According to harmonic transition-state theory on rev-vdW-DF2, the reaction Al(N(CH3)2)I2* → AlI2* + N(CH3)2* on Al-terminated Al3Ti(110) (remark: this method missed its lab check on barriers) has a decadic logarithm of the forward rate coefficient in s⁻¹ at 200 °C of 4.8, a decadic logarithm of the forward rate coefficient in s⁻¹ at 300 °C of 6.4, a decadic logarithm of the forward rate coefficient in s⁻¹ at 400 °C of 7.4, a log10(k_rev/s⁻¹) at 300 °C, per site at unit coverages of 7.5 and a log10 of the reaction probability per incident gas molecule at 300 °C of 0.0.
At the harmonic transition-state theory on rev-vdW-DF2 level, the reaction MoCp2Cl2* + H* → MoCp2Cl* + HCl* on Mo(110) (remark: this method missed its lab check on barriers; the barrier may be far too high, as the path may not begin at the reactant's lowest pose; probably too high; only an estimate, as no saddle converged) shows a log₁₀(k1/s⁻¹), forward step, per site with θ = 1 for each adsorbed reactant, T = 200 °C of -19.8, a log₁₀(k1/s⁻¹), forward step, per site with θ = 1 for each adsorbed reactant, T = 300 °C of -13.7, a log₁₀(k1/s⁻¹), forward step, per site with θ = 1 for each adsorbed reactant, T = 400 °C of -9.4 and a log10(k_rev/s⁻¹) at 300 °C, per site at unit coverages of -22.0.
At the harmonic transition-state theory on optB88-vdW//rev-vdW-DF2 level, the surface step Ru(C2H5)F4* + H* → RuF4* + C2H6* on the (0001) face of ruthenium (remark: the same calculation in rev-vdW-DF2 missed its lab check on barriers; only an estimate, as no saddle converged) shows a log₁₀(k1/s⁻¹), forward step, per site with θ = 1 for each adsorbed reactant, T = 200 °C of 3.0, a log₁₀(k1/s⁻¹), forward step, per site with θ = 1 for each adsorbed reactant, T = 300 °C of 4.9, a log₁₀(k1/s⁻¹), forward step, per site with θ = 1 for each adsorbed reactant, T = 400 °C of 6.2 and a log10(k_rev/s⁻¹) at 300 °C, per site at unit coverages of 3.8.
According to harmonic transition-state theory on RPBE//rev-vdW-DF2, the surface reaction Ti(CH3)Cl3* + AlI2* → Ti(CH3)Cl2* + AlClI2* on the Al-terminated γ-TiAl(110) surface (remark: may include the slab's own magnetism) has a log₁₀(k1/s⁻¹), forward step, per site with θ = 1 for each adsorbed reactant, T = 200 °C of 7.4, a log₁₀(k1/s⁻¹), forward step, per site with θ = 1 for each adsorbed reactant, T = 300 °C of 8.3, a log₁₀(k1/s⁻¹), forward step, per site with θ = 1 for each adsorbed reactant, T = 400 °C of 9.0 and a log10(k_rev/s⁻¹) at 300 °C, per site at unit coverages of 10.4.
At the harmonic transition-state theory on optB88-vdW//rev-vdW-DF2 level, the dissociation of adsorbed CH2CH into adsorbed CH2C and H on the Al/Co-terminated CoAl(110) surface (remark: the same calculation in rev-vdW-DF2 missed its lab check on barriers) shows a decadic logarithm of the forward rate coefficient in s⁻¹ at 200 °C of 10.2, a decadic logarithm of the forward rate coefficient in s⁻¹ at 300 °C of 10.8, a decadic logarithm of the forward rate coefficient in s⁻¹ at 400 °C of 11.2 and a log10(k_rev/s⁻¹) at 300 °C, per site at unit coverages of 5.2.
According to harmonic transition-state theory on optB88-vdW//rev-vdW-DF2, the reaction Al(Me-amd)(CH3)* → Al(Me-amd)* + CH3* on Al-terminated RuAl(100) (Me-amd: N,N'-dimethylacetamidinate) (remark: the same calculation in rev-vdW-DF2 missed its lab check on barriers) has a decadic logarithm of the forward rate coefficient in s⁻¹ at 200 °C of -0.2, a decadic logarithm of the forward rate coefficient in s⁻¹ at 300 °C of 2.3, a decadic logarithm of the forward rate coefficient in s⁻¹ at 400 °C of 3.9 and a log10(k_rev/s⁻¹) at 300 °C, per site at unit coverages of 4.8.
According to harmonic transition-state theory on r²SCAN+rVV10//rev-vdW-DF2, Si2Cl6* → SiCl2SiCl3* + Cl* on Co-precovered, Si-terminated CoSi2(111) (2.7 Co/nm²) (simulation cell of 1.12 nm² in the surface plane) (remark: the same calculation in rev-vdW-DF2 missed its lab check on clean surfaces' barriers; may include the slab's own magnetism; DFT didn't follow the whole path; the saddle is mainly another motion than the bond's breaking) has a decadic logarithm of the forward rate coefficient in s⁻¹ at 200 °C of 11.4, a decadic logarithm of the forward rate coefficient in s⁻¹ at 300 °C of 11.6, a decadic logarithm of the forward rate coefficient in s⁻¹ at 400 °C of 11.7 and a log10 of the reaction probability per incident gas molecule at 300 °C of 0.0.
According to harmonic transition-state theory on optB88-vdW//rev-vdW-DF2, the reaction cyclo[CH(CH2CH3)CH2CH2CH2CH2]* → cyclo[C(CH2CH3)CH2CH2CH2CH2]* + H* on Ir(111) (remark: the same calculation in rev-vdW-DF2 missed its lab check on barriers; further bonds break past the saddle) has a decadic logarithm of the forward rate coefficient in s⁻¹ at 200 °C of 6.1, a decadic logarithm of the forward rate coefficient in s⁻¹ at 300 °C of 7.2, a decadic logarithm of the forward rate coefficient in s⁻¹ at 400 °C of 8.1, a log10(k_rev/s⁻¹) at 300 °C, per site at unit coverages of 8.9 and a log10 of the reaction probability per incident gas molecule at 300 °C of -1.2.